We ran DFT-r2SCAN on the indium tantalum oxide In2Ta2O5 [Imm2, no. 44] and found that its formation energy per atom is -2.27 eV per atom.
We ran DFT-r2SCAN on W4B [I-4m2] and found that its formation energy per atom is -0.15 eV per atom.
When the nickel thorium nitride NiTh3N2 [Cmcm, no. 63] is calculated with DFT-r2SCAN, the formation energy per atom is -1.24 eV per atom.
When AlMoO4F [C2/c, no. 15] is calculated with DFT-HSE06, the formation energy per atom is -2.56 eV per atom.
We ran r²SCAN+rVV10 on Bi2Sb2Te3 [R-3m, no. 166] and found that its formation energy per atom is -0.18 eV per atom.
When the thallium indium selenide Tl8In6Se11 [Cm, no. 8] is calculated with HSE06+D3, the formation energy per atom is -0.51 eV per atom.
We ran DFT-r2SCAN on the calcium hafnium oxide CaHfO [P4/nmm, no. 129] and found that its formation energy per atom is -1.96 eV per atom.
When bismuth(III) oxide (Bi2O3) [R-3c, no. 167] is calculated with DFT-r2SCAN, the formation energy per atom is -1.24 eV per atom. In experiments on Bi2O3 (P21/c), the formation enthalpy is -573.9 kJ/mol.